Simulation summary

When a (111)-oriented surface of MnCr2VTe4 (P-1) is calculated with r²SCAN, the γ_surf is 0.45 J/m2.
We ran r²SCAN on the (110) surface of ZnIr2W2O10 (P42/mnm) and found that its γ_surf is 1.42 J/m2.
When the (110) surface of Na2CdSiO4 (I-42m) is calculated with r²SCAN (remark: may be polar), the γ_surf is 1.66 J/m2.
We ran r²SCAN on a (100)-oriented surface of NaGeRuO5 (C2/c) and found that its γ_surf is 0.90 J/m2.